Computed values

Ni(C2H4)Cl adsorbate on NiAl(100), Al-terminated; rev-vdW-DF2; d_min(Ni–Al), adsorbate Ni to surface Al: 2.35 angstrom; minimum Ni-Ni bond length between adsorbate and surface: 2.72 angstrom; d_min(C–Al), adsorbate C to surface Al: 2.04 angstrom; d_min(Cl–Al), adsorbate Cl to surface Al: 2.28 angstrom; intra-adsorbate Ni–C bond length: 2.34 angstrom; maximum C–H bond distance in the adsorbate: 1.12 angstrom